DFT results

Compound	Space group	System	Functional	Remark	Reciprocal of the direction-averaged inverse hole effective mass [m_0]
C6H8N10O10	P-1	at 3 GPa	rVV10	doubtful	2.429
C₆H₄Br₂O₂Se	Pc, monoclinic	-	MS-B86bl	doubtful	5.204
Li₂MgCl₄	Cmmm, orthorhombic	-	rSCAN	doubtful	1.683
ordered Mg₀.₂Cd₀.₄Zn₀.₄O	P1, triclinic	ε_biax = -1% in the (001) plane	r2SCAN meta-GGA	doubtful	0.616